DFT results

With r2SCAN+rVV10 with HSE06 band edges + a hydrogenic model with r2SCAN's band mass, we obtain for the point defect Li$_{\mathrm{Sb}}$ in Bi1 Sb1 Te3 (P2/m) (atomically ordered alloy, growth limit most favourable to defect formation, lithium and antimony chemical potentials of -1.77 and -0.33 eV, respectively, measured from the elements) (remark: an unsure finite-size correction; not checked against measurements) a defect formation energy at the valence band maximum (q = 0) of 0.64 eV and a defect formation energy at the valence band maximum (q = -1) of 0.64 eV.
Calculations on Ir on La's site in hexagonal La2O3 (P-3m1) (in the growth that favours it most, with chemical potentials relative to the elements of 0 eV for Ir and -6.75 eV for La) with r2SCAN with HSE06 band edges (remark: not checked against measurements) yield a defect formation energy at the valence band maximum (q = +4) of -3.93 eV, a defect formation energy at the valence band maximum (q = +3) of -3.45 eV, a defect formation energy at the valence band maximum (q = +2) of -1.83 eV, a defect formation energy at the valence band maximum (q = +1) of 0.01 eV, a defect formation energy at the valence band maximum (q = 0) of 1.98 eV and a defect formation energy at the valence band maximum (q = -1) of 4.67 eV.